DFT results

compound  space group  theory  surface energy γ [J/m^2]
Cs₂SnSe₃(010)  C2/m  r2SCAN+rVV10  0.20
LiPd₂Sn(111)  Fm3̄m  r2SCAN meta-GGA  1.02
Ti₄NiC₂(112)  I4/mmm  r2SCAN meta-GGA  1.95
Sc₂MgO(101̄2)  P6₃/mmc  r2SCAN+rVV10  1.25
Rb₃Ge₄(100)  P4̄  r2SCAN meta-GGA  0.14
AgIn₅S₈(111)  Pmma  r2SCAN meta-GGA  0.47
Ta₂Te(001)  P4/nmm  DFT-LDA  0.17
L12 PrSn₃(110)  -  DFT-LDA  0.77
MnCoAl₅(101)  P4/mmm  r2SCAN meta-GGA  1.50
TiMoN₂(101̄2)  P6₃/mmc  r2SCAN meta-GGA  1.15
B33 HfPt(131)  -  r2SCAN+rVV10  2.32
SrSb₂(102̄)  P2₁/m  r2SCAN+rVV10  0.52